Within DFT (r2SCAN), Ga3Mg2Tc (R-3m) is found to have an absolute value of the nuclear quadrupole coupling constant of technetium of 6.84 MHz, a highest nuclear quadrupole resonance frequency of technetium of 1.14 MHz, a principal component of the electric field gradient at the gallium site of -14.4 ×10²¹ V/m², a Ga quadrupolar asymmetry parameter ηQ of 0.13, an absolute value of the nuclear quadrupole coupling constant of gallium of 59.4 MHz and a highest nuclear quadrupole resonance frequency of gallium of 29.8 MHz.